Computed values

We ran r2SCAN on the metal atom (of those within 4 Å) whose 1s level changes most at interstitial H (charge +1) in amorphous indium gallium zinc oxide with an atomic ratio of In:Ga:Zn = 1:1:2 (remark: such values missed their lab check; a learned potential made the glass; some sites include a lasting rearrangement of the glass) and found that its size of the quadrupole coupling C_Q of ⁷¹Ga (highest of 11 sites where that is Ga) is 27.5 MHz and its scatter (1σ) of the size of the quadrupole coupling C_Q of ⁷¹Ga (over 11 sites where that is Ga) is 6.0 MHz.